Compound & Method & Interface energy E$_{int}$ [J/m2] \\
\hline
interface between Ni$_{2}$Si and Si(111), with segregated O & r2SCAN & -0.34 \\
interface between TaAl$_{3}$ and diamond(001) & r2SCAN & 4.13 \\
interface between LaPd$_{5}$ and ZnO(000$\bar{1}$) & r2SCAN & -1.05 \\
interface between HfSi$_{2}$ and Si(110), with segregated Au & r2SCAN & 1.09 \\